{"formula": "interstitial C at a high-Σ asymmetric grain boundary in bcc W (Σ75, (3 -4 0)/(2 -11 10), 52.2°)", "case": "position 2 in the MLIP stability order of 135 sites (most stable = 1), coverage of 0.66 solute atoms per nm²", "xc": "RPBE", "remark": "not checked against measurements", "impurity segregation energy from the most stable site in the tungsten bulk (negative if the impurity is bound) [eV]": -2.50}